First-principles data

BaAuBi (P63/mmc), (10-12) surface; r2SCAN+rVV10; specific surface energy: 0.67 J/m2
Sr3MgAl8 (P4/mmm, no. 123); r2SCAN; calculated density: 2.86 g/cm³; decomposition energy (negative if stable): 33 meV per atom; atomization energy per atom: 3.22 eV/atom; D(EF): 0.37 per eV per atom
CsGdO2 (R-3m, no. 166); r2SCAN; volume per atom: 19.1 Å^3/atom
RbRu2P2 (001) surface (I4/mmm, no. 139); PBE; work function φ: 1.08 eV